Computed values

HSE06 predicts that zinc at the indium position (11-fold site) in Pt2In3 [P-3m1] (1 in 18) has a density of states within about 0.4 eV of the Fermi level of 0.205 states/eV per atom.
r²SCAN predicts that Sc3Pd2Al3Ga [P-6] has a density of states within about 0.4 eV of the Fermi level of 0.547 states/eV per atom.